First-principles data

amorphous P11Se89 / r2SCAN+rVV10 (remark: a learned potential made the glass) / harmonic heat capacity (100 K) 0.233 J/(g K) / harmonic heat capacity (150 K) 0.275 J/(g K) / harmonic heat capacity (200 K) 0.298 J/(g K) / harmonic heat capacity (250 K) 0.310 J/(g K) / harmonic heat capacity (300 K) 0.318 J/(g K) / harmonic heat capacity (400 K) 0.326 J/(g K)
Si55C12N28H5 glass (at.%, mass density 2.424 g cm⁻³) / r2SCAN+rVV10 (remark: a learned potential made the glass) / harmonic heat capacity (100 K) 0.211 J/(g K) / harmonic heat capacity (150 K) 0.378 J/(g K) / harmonic heat capacity (200 K) 0.523 J/(g K) / harmonic heat capacity (250 K) 0.644 J/(g K) / harmonic heat capacity (300 K) 0.741 J/(g K) / harmonic heat capacity (400 K) 0.879 J/(g K)
Si0.79B0.21O1.426N0.313 glass / r2SCAN+rVV10 (remark: a learned potential made the glass) / harmonic heat capacity (500 K) 1.01 J/(g K) / harmonic heat capacity (600 K) 1.08 J/(g K)
56SnO2·38ZnO·6ZrO2 glass / r2SCAN+rVV10 (remark: a learned potential made the glass) / harmonic heat capacity (500 K) 0.479 J/(g K) / harmonic heat capacity (600 K) 0.494 J/(g K)
(TiO2)0.57(TeO2)0.43 glass / r2SCAN+rVV10 (remark: a learned potential made the glass) / harmonic heat capacity (500 K) 0.582 J/(g K) / harmonic heat capacity (600 K) 0.602 J/(g K)
Ge6Te59Se35 glass / r2SCAN+rVV10 (remark: a learned potential made the glass) / harmonic heat capacity (500 K) 0.230 J/(g K) / harmonic heat capacity (600 K) 0.231 J/(g K)
26.9Y2O3·46.2SiO2·20.8B2O3·6.2Al2O3 glass / r2SCAN+rVV10 (remark: a learned potential made the glass) / harmonic heat capacity (100 K) 0.228 J/(g K) / harmonic heat capacity (150 K) 0.351 J/(g K) / harmonic heat capacity (200 K) 0.450 J/(g K) / harmonic heat capacity (250 K) 0.529 J/(g K) / harmonic heat capacity (300 K) 0.594 J/(g K) / harmonic heat capacity (400 K) 0.690 J/(g K)
Si60H40 glass (at.%, mass density 2.170 g cm⁻³) / r2SCAN+rVV10 (remark: a learned potential made the glass) / harmonic heat capacity (500 K) 1.10 J/(g K) / harmonic heat capacity (600 K) 1.16 J/(g K)
25Ta2O5·39.5SiO2·28.9ZrO2·6.6Y2O3 glass / r2SCAN+rVV10 (remark: a learned potential made the glass) / harmonic heat capacity (100 K) 0.160 J/(g K) / harmonic heat capacity (150 K) 0.240 J/(g K) / harmonic heat capacity (200 K) 0.304 J/(g K) / harmonic heat capacity (250 K) 0.353 J/(g K) / harmonic heat capacity (300 K) 0.391 J/(g K) / harmonic heat capacity (400 K) 0.444 J/(g K)
(In2O3)0.51(Ga2O3)0.32(Al2O3)0.17 glass / r2SCAN+rVV10 (remark: a learned potential made the glass) / harmonic heat capacity (500 K) 0.508 J/(g K) / harmonic heat capacity (600 K) 0.525 J/(g K)
glassy Ni64Ir18P18 / r2SCAN (remark: a learned potential made the glass) / harmonic heat capacity (500 K) 0.310 J/(g K) / harmonic heat capacity (600 K) 0.313 J/(g K)
SiO0.687N0.875 glass / r2SCAN+rVV10 (remark: a learned potential made the glass) / harmonic heat capacity (100 K) 0.188 J/(g K) / harmonic heat capacity (150 K) 0.340 J/(g K) / harmonic heat capacity (200 K) 0.478 J/(g K) / harmonic heat capacity (250 K) 0.599 J/(g K) / harmonic heat capacity (300 K) 0.702 J/(g K) / harmonic heat capacity (400 K) 0.857 J/(g K)
amorphous Hf50Al26Zr15La9 oxynitride with 31% N / r2SCAN+rVV10 (remark: a learned potential made the glass) / harmonic heat capacity (100 K) 0.130 J/(g K) / harmonic heat capacity (150 K) 0.197 J/(g K) / harmonic heat capacity (200 K) 0.251 J/(g K) / harmonic heat capacity (250 K) 0.292 J/(g K) / harmonic heat capacity (300 K) 0.323 J/(g K) / harmonic heat capacity (400 K) 0.363 J/(g K)
(In2O3)0.379(ZnO)0.331(SnO2)0.29 glass / r2SCAN+rVV10 (remark: a learned potential made the glass) / harmonic heat capacity (500 K) 0.442 J/(g K) / harmonic heat capacity (600 K) 0.455 J/(g K)
amorphous W80La20 / r2SCAN (remark: a learned potential made the glass; the alloy has partly unmixed) / harmonic heat capacity (100 K) 0.110 J/(g K) / harmonic heat capacity (150 K) 0.126 J/(g K) / harmonic heat capacity (200 K) 0.133 J/(g K) / harmonic heat capacity (250 K) 0.136 J/(g K) / harmonic heat capacity (300 K) 0.138 J/(g K) / harmonic heat capacity (400 K) 0.140 J/(g K)
Ge30Sb36Te34 glass / r2SCAN+rVV10 (remark: a learned potential made the glass) / harmonic heat capacity (100 K) 0.179 J/(g K) / harmonic heat capacity (150 K) 0.203 J/(g K) / harmonic heat capacity (200 K) 0.213 J/(g K) / harmonic heat capacity (250 K) 0.219 J/(g K) / harmonic heat capacity (300 K) 0.222 J/(g K) / harmonic heat capacity (400 K) 0.225 J/(g K)
glassy Fe41Zr19Co18P22 / r2SCAN (remark: a learned potential made the glass) / harmonic heat capacity (100 K) 0.229 J/(g K) / harmonic heat capacity (150 K) 0.309 J/(g K) / harmonic heat capacity (200 K) 0.352 J/(g K) / harmonic heat capacity (250 K) 0.377 J/(g K) / harmonic heat capacity (300 K) 0.392 J/(g K) / harmonic heat capacity (400 K) 0.409 J/(g K)
glassy Co84Ta16 / r2SCAN (remark: a learned potential made the glass; some cells are partly ordered) / harmonic heat capacity (100 K) 0.185 J/(g K) / harmonic heat capacity (150 K) 0.242 J/(g K) / harmonic heat capacity (200 K) 0.271 J/(g K) / harmonic heat capacity (250 K) 0.286 J/(g K) / harmonic heat capacity (300 K) 0.295 J/(g K) / harmonic heat capacity (400 K) 0.305 J/(g K)
amorphous Fe68B16Nb16 / r2SCAN (remark: a learned potential made the glass) / harmonic heat capacity (100 K) 0.220 J/(g K) / harmonic heat capacity (150 K) 0.304 J/(g K) / harmonic heat capacity (200 K) 0.352 J/(g K) / harmonic heat capacity (250 K) 0.382 J/(g K) / harmonic heat capacity (300 K) 0.401 J/(g K) / harmonic heat capacity (400 K) 0.423 J/(g K)
(ZnO)0.8(SnO2)0.2 glass / r2SCAN+rVV10 (remark: a learned potential made the glass) / harmonic heat capacity (500 K) 0.525 J/(g K) / harmonic heat capacity (600 K) 0.540 J/(g K)
amorphous Ta92Zr8 oxide / r2SCAN+rVV10 (remark: a learned potential made the glass) / harmonic heat capacity (500 K) 0.356 J/(g K) / harmonic heat capacity (600 K) 0.369 J/(g K)
amorphous Fe69P17Ti14 / r2SCAN (remark: a learned potential made the glass; some cells are partly ordered) / harmonic heat capacity (100 K) 0.257 J/(g K) / harmonic heat capacity (150 K) 0.351 J/(g K) / harmonic heat capacity (200 K) 0.402 J/(g K) / harmonic heat capacity (250 K) 0.430 J/(g K) / harmonic heat capacity (300 K) 0.448 J/(g K) / harmonic heat capacity (400 K) 0.466 J/(g K)
glassy Mo74Si26 / r2SCAN (remark: a learned potential made the glass) / harmonic heat capacity (500 K) 0.307 J/(g K) / harmonic heat capacity (600 K) 0.310 J/(g K)
glassy Co49Fe33Nb18 / r2SCAN (remark: a learned potential made the glass) / harmonic heat capacity (500 K) 0.378 J/(g K) / harmonic heat capacity (600 K) 0.381 J/(g K)
59.4SiO2·14.3La2O3·26.3MgO glass / r2SCAN+rVV10 (remark: a learned potential made the glass) / harmonic heat capacity (500 K) 0.679 J/(g K) / harmonic heat capacity (600 K) 0.712 J/(g K)
(In2O3)0.6(Ga2O3)0.218(SnO2)0.182 glass / r2SCAN+rVV10 (remark: a learned potential made the glass) / harmonic heat capacity (500 K) 0.445 J/(g K) / harmonic heat capacity (600 K) 0.458 J/(g K)
45.4ZnO·22Al2O3·19.9In2O3·12.8SnO2 glass / r2SCAN+rVV10 (remark: a learned potential made the glass) / harmonic heat capacity (500 K) 0.558 J/(g K) / harmonic heat capacity (600 K) 0.578 J/(g K)
glassy Co60Ti19Si7B14 / r2SCAN (remark: a learned potential made the glass) / harmonic heat capacity (100 K) 0.233 J/(g K) / harmonic heat capacity (150 K) 0.333 J/(g K) / harmonic heat capacity (200 K) 0.391 J/(g K) / harmonic heat capacity (250 K) 0.428 J/(g K) / harmonic heat capacity (300 K) 0.451 J/(g K) / harmonic heat capacity (400 K) 0.478 J/(g K)
(In2O3)0.471(ZnO)0.324(SnO2)0.206 glass / r2SCAN+rVV10 (remark: a learned potential made the glass) / harmonic heat capacity (100 K) 0.174 J/(g K) / harmonic heat capacity (150 K) 0.251 J/(g K) / harmonic heat capacity (200 K) 0.309 J/(g K) / harmonic heat capacity (250 K) 0.351 J/(g K) / harmonic heat capacity (300 K) 0.381 J/(g K) / harmonic heat capacity (400 K) 0.418 J/(g K)
Hf0.85Lu0.09Sr0.06O0.758N0.758 glass / r2SCAN+rVV10 (remark: a learned potential made the glass) / harmonic heat capacity (500 K) 0.288 J/(g K) / harmonic heat capacity (600 K) 0.297 J/(g K)
(TiO2)0.65(HfO2)0.35 glass / r2SCAN+rVV10 (remark: a learned potential made the glass) / harmonic heat capacity (500 K) 0.525 J/(g K) / harmonic heat capacity (600 K) 0.545 J/(g K)
amorphous Al90Y10 / r2SCAN (remark: a learned potential made the glass; some cells are partly ordered) / harmonic heat capacity (100 K) 0.383 J/(g K) / harmonic heat capacity (150 K) 0.529 J/(g K) / harmonic heat capacity (200 K) 0.609 J/(g K) / harmonic heat capacity (250 K) 0.654 J/(g K) / harmonic heat capacity (300 K) 0.681 J/(g K) / harmonic heat capacity (400 K) 0.710 J/(g K)